Relaxed structures from a DFT study of octafluorocyclobutane adsorbed on amorphous HfO2 with 6.7 F per nm²

They can include metastable forms and reference structures, such as a clean host or a free molecule. Learned potentials proposed many of the starting structures, and made any amorphous part.

A slab (C4F16H6Hf28O55), relaxed in r2SCAN+rVV10 with the first 49 atoms held:
109
Lattice="11.0452 0 0 -0.3012 10.8186 0 0 0 34" pbc="T T F"
H 3.936 6.808 5
O 4.146 7.473 5.655
H 0.503 1.544 6.021
H 2.618 3.776 6.006
O 1.034 0.885 6.479
O 1.971 3.436 6.627
H 6.892 8.544 6.691
O 1.544 9.102 6.869
O 9.528 8.735 7.066
Hf 3.057 7.979 7.209
H 4.377 10.627 7.22
O 2.018 6.307 7.3
O 4.565 9.685 7.311
O 6.901 8.257 7.61
Hf -0.088 9.996 7.559
O 10.165 4.413 7.75
Hf 2.333 1.742 7.914
O 4.261 1.958 7.916
Hf 1.026 4.792 7.981
H 6.879 6.044 7.958
O 9.872 0.572 8.287
O 6.962 5.309 8.578
O 7.571 2.533 8.751
Hf 8.725 8.243 8.782
O 1.72 0.124 8.932
Hf 5.617 9.168 9.042
O 1.548 3.061 9.13
Hf 8.717 4.309 9.109
O 3.958 7.954 9.117
Hf 5.618 2.347 9.356
O 9.403 6.454 9.389
O 10.53 9.066 9.431
O 5.564 0.263 9.567
Hf 8.797 1.012 9.78
O 7.66 9.826 9.836
O 0.983 5.385 9.872
O 5.046 4.194 9.951
O 6.887 7.56 9.973
O 9.74 2.813 10.215
Hf 6.206 5.764 10.69
O 1.466 8.172 10.661
Hf 0.733 10.249 10.7
Hf -0.152 6.857 10.828
Hf 0.517 3.438 10.92
O 7.726 4.499 10.956
O 4.279 2.079 11.061
O 6.846 1.814 11.203
Hf 3.387 7.977 11.179
O 5.192 9.052 11.168
O 9.941 0.18 11.268
O 0.971 1.491 11.341
O 4.183 6.145 11.362
Hf 5.169 0.323 11.649
O 10.294 5.044 11.607
O 2.765 10.188 11.581
Hf 4.039 3.958 11.818
O 9.402 8.119 11.825
Hf 7.39 8.71 11.75
O 2.054 4.093 12.189
O 6.863 6.84 12.391
O 6.703 10.46 12.537
Hf 7.393 3.183 12.606
O 5.779 4.401 12.66
O 0.403 9.888 12.731
O 0.401 6.854 12.933
Hf 10.732 1.06 12.987
O -0.039 3.142 13.224
O 2.974 8.082 13.233
O 8.799 1.775 13.315
O 4.434 0.128 13.539
O 3.801 2.733 13.549
Hf 10.304 5.128 13.592
Hf 2.225 10.107 13.745
O 8.317 4.731 13.753
Hf 10.12 8.613 13.779
O 7.866 8.664 13.934
O 1.552 1.168 13.995
O 6.419 1.923 14.001
Hf 1.916 3.291 14.129
Hf 7.785 0.254 14.209
Hf 7.493 6.595 14.244
O 3.315 5.156 14.386
Hf 1.909 6.851 14.405
O 9.519 10.525 14.377
O 9.486 6.814 14.623
O 0.853 5.022 14.836
F 5.481 7.111 14.774
Hf 4.635 1.594 14.917
O 0.952 8.605 14.868
F 3.346 0.005 15.636
F 6.322 0.124 15.677
F 5.211 3.501 15.811
Hf 4.639 5.484 15.782
F 2.863 2.614 15.877
F 6.781 5.54 15.91
F -0.043 2.435 16.005
F 3.18 7.05 16.051
F 8.55 1.569 16.315
F 0.682 0.499 16.787
C 10.923 1.515 17.004
C 9.418 1.183 17.288
F 4.226 5.277 17.621
F 8.901 10.725 17.593
F 8.867 3.314 18.268
C -0.026 2.216 18.407
F 0.497 3.436 18.41
C 9.451 2.14 18.532
F 0.583 1.436 19.304
F 8.979 1.625 19.661

A slab (C4F16H6Hf28O55), relaxed in r2SCAN+rVV10 with the first 49 atoms held:
109
Lattice="11.0452 0 0 -0.3012 10.8186 0 0 0 34" pbc="T T F"
H 3.936 6.808 5
O 4.146 7.473 5.655
H 0.503 1.544 6.021
H 2.618 3.776 6.006
O 1.034 0.885 6.479
O 1.971 3.436 6.627
H 6.892 8.544 6.691
O 1.544 9.102 6.869
O 9.528 8.735 7.066
Hf 3.057 7.979 7.209
H 4.377 10.627 7.22
O 2.018 6.307 7.3
O 4.565 9.685 7.311
O 6.901 8.257 7.61
Hf -0.088 9.996 7.559
O 10.165 4.413 7.75
Hf 2.333 1.742 7.914
O 4.261 1.958 7.916
Hf 1.026 4.792 7.981
H 6.879 6.044 7.958
O 9.872 0.572 8.287
O 6.962 5.309 8.578
O 7.571 2.533 8.751
Hf 8.725 8.243 8.782
O 1.72 0.124 8.932
Hf 5.617 9.168 9.042
O 1.548 3.061 9.13
Hf 8.717 4.309 9.109
O 3.958 7.954 9.117
Hf 5.618 2.347 9.356
O 9.403 6.454 9.389
O 10.53 9.066 9.431
O 5.564 0.263 9.567
Hf 8.797 1.012 9.78
O 7.66 9.826 9.836
O 0.983 5.385 9.872
O 5.046 4.194 9.951
O 6.887 7.56 9.973
O 9.74 2.813 10.215
Hf 6.206 5.764 10.69
O 1.466 8.172 10.661
Hf 0.733 10.249 10.7
Hf -0.152 6.857 10.828
Hf 0.517 3.438 10.92
O 7.726 4.499 10.956
O 4.279 2.079 11.061
O 6.846 1.814 11.203
Hf 3.387 7.977 11.179
O 5.192 9.052 11.168
O 9.94 0.187 11.269
O 0.973 1.494 11.351
O 4.181 6.144 11.361
O 10.297 5.043 11.613
O 2.765 10.192 11.583
Hf 5.169 0.328 11.656
Hf 7.387 8.705 11.748
Hf 4.036 3.96 11.817
O 9.4 8.117 11.822
O 2.05 4.094 12.188
O 6.858 6.836 12.39
O 6.709 10.457 12.531
Hf 7.387 3.181 12.604
O 5.776 4.399 12.661
O 0.407 9.887 12.728
O 0.402 6.852 12.933
Hf 10.729 1.059 12.996
O -0.044 3.14 13.242
O 2.977 8.082 13.233
O 8.794 1.784 13.351
O 3.789 2.72 13.537
O 4.438 0.101 13.551
Hf 10.301 5.124 13.599
O 8.312 4.733 13.747
Hf 10.12 8.607 13.77
Hf 2.219 10.102 13.751
O 6.383 1.896 13.943
O 7.853 8.654 13.933
O 1.534 1.167 14.021
Hf 1.912 3.29 14.127
Hf 7.782 0.246 14.202
Hf 7.491 6.591 14.243
O 9.506 10.506 14.336
O 3.323 5.155 14.37
Hf 1.912 6.848 14.398
O 9.484 6.815 14.619
O 0.864 5.023 14.835
F 5.48 7.105 14.777
Hf 4.627 1.594 14.909
O 0.956 8.602 14.864
F 3.344 0.015 15.644
F 6.388 0.196 15.73
F 5.222 3.5 15.784
Hf 4.638 5.477 15.775
F 2.871 2.636 15.87
F 6.785 5.541 15.925
F 3.176 7.035 16.054
F 10.893 2.397 16.165
F 7.901 2.71 16.185
F 9.607 4.722 16.644
F 9.152 0.529 16.98
C 10.496 2.555 17.45
C 8.314 2.789 17.467
C 9.52 3.78 17.585
F 4.231 5.255 17.614
C 9.289 1.603 17.771
F 0.49 2.514 18.262
F 7.285 2.968 18.278
F 9.593 4.332 18.799
F 9.267 1.234 19.052

A slab (C4F16H6Hf28O55), relaxed in r2SCAN+rVV10 with the first 49 atoms held:
109
Lattice="11.0452 0 0 -0.3012 10.8186 0 0 0 34" pbc="T T F"
H 3.936 6.808 5
O 4.146 7.473 5.655
H 0.503 1.544 6.021
H 2.618 3.776 6.006
O 1.034 0.885 6.479
O 1.971 3.436 6.627
H 6.892 8.544 6.691
O 1.544 9.102 6.869
O 9.528 8.735 7.066
Hf 3.057 7.979 7.209
H 4.377 10.627 7.22
O 2.018 6.307 7.3
O 4.565 9.685 7.311
O 6.901 8.257 7.61
Hf -0.088 9.996 7.559
O 10.165 4.413 7.75
Hf 2.333 1.742 7.914
O 4.261 1.958 7.916
Hf 1.026 4.792 7.981
H 6.879 6.044 7.958
O 9.872 0.572 8.287
O 6.962 5.309 8.578
O 7.571 2.533 8.751
Hf 8.725 8.243 8.782
O 1.72 0.124 8.932
Hf 5.617 9.168 9.042
O 1.548 3.061 9.13
Hf 8.717 4.309 9.109
O 3.958 7.954 9.117
Hf 5.618 2.347 9.356
O 9.403 6.454 9.389
O 10.53 9.066 9.431
O 5.564 0.263 9.567
Hf 8.797 1.012 9.78
O 7.66 9.826 9.836
O 0.983 5.385 9.872
O 5.046 4.194 9.951
O 6.887 7.56 9.973
O 9.74 2.813 10.215
Hf 6.206 5.764 10.69
O 1.466 8.172 10.661
Hf 0.733 10.249 10.7
Hf -0.152 6.857 10.828
Hf 0.517 3.438 10.92
O 7.726 4.499 10.956
O 4.279 2.079 11.061
O 6.846 1.814 11.203
Hf 3.387 7.977 11.179
O 5.192 9.052 11.168
O 9.946 0.182 11.263
O 0.975 1.493 11.346
O 4.183 6.145 11.362
O 10.294 5.043 11.607
O 2.766 10.189 11.581
Hf 5.167 0.324 11.651
Hf 4.038 3.959 11.818
O 9.4 8.119 11.825
Hf 7.388 8.709 11.751
O 2.053 4.095 12.19
O 6.862 6.838 12.39
O 6.703 10.459 12.541
Hf 7.391 3.182 12.605
O 5.778 4.402 12.66
O 0.406 9.887 12.73
O 0.401 6.853 12.932
Hf 10.73 1.06 12.988
O -0.041 3.142 13.232
O 2.975 8.082 13.234
O 8.795 1.776 13.316
O 4.433 0.122 13.542
O 3.798 2.729 13.546
Hf 10.304 5.127 13.591
Hf 2.221 10.106 13.748
O 8.318 4.729 13.756
Hf 10.119 8.611 13.775
O 7.861 8.657 13.936
O 1.542 1.168 14.009
O 6.41 1.918 13.987
Hf 1.916 3.291 14.128
Hf 7.782 0.254 14.21
Hf 7.492 6.593 14.244
O 9.51 10.521 14.346
O 3.316 5.154 14.384
Hf 1.909 6.85 14.403
O 9.486 6.813 14.624
O 0.853 5.023 14.839
F 5.48 7.107 14.775
Hf 4.633 1.593 14.917
O 0.952 8.602 14.867
F 3.342 0.007 15.64
F 6.323 0.145 15.691
F 5.217 3.499 15.807
Hf 4.64 5.481 15.78
F 2.865 2.62 15.876
F 6.784 5.54 15.914
F 10.927 2.438 16.049
F 3.178 7.045 16.052
F 8.41 1.865 16.247
F 0.196 10.77 16.844
F 8.628 10.226 17.101
C 10.577 2.149 17.319
C 9.046 1.823 17.448
F 4.232 5.275 17.621
C 10.93 0.679 17.768
C 9.388 0.365 17.922
F -0.041 3.099 18.138
F 8.38 2.56 18.322
F 0.547 0.631 18.924
F 9.009 0.114 19.171
